DFT results

| Formula | Symmetry | Theory | Result |
|---|---|---|---|
| BaCmF5 | No. 15 | DFT (r2SCAN) | computed band gap 4.84 eV |
| copper germanide Cu5Ge2 | No. 160 | DFT (r2SCAN) | plasma frequency 7.48 eV; rms Fermi velocity 9.84 ×10⁵ m/s; resistivity times mean free path 8.78 ×10⁻¹⁶ Ω m²; lowest plasma frequency 7.16 eV; highest plasma frequency 7.64 eV; resistivity times mean free path along best axis 8.43 ×10⁻¹⁶ Ω m² |
| Ba3 Ga2 H6 O18 P6 | No. 148 | DFT (r2SCAN) | hole mass (in the ab plane) 4.8 m_e; hole mass (along c) 4.7 m_e |
| Cd2TeSe | I-42d | r2SCAN+rVV10 | electrons per atom (filled shells, Se 4p) 5.2; band centre from the valence band top (filled shells, Se 4p) -2.28 eV |